PET-OMAD-S (machine-learned potential) gives Sc2AlN in P63/mmc, no. 194 a bulk modulus K of 100 GPa.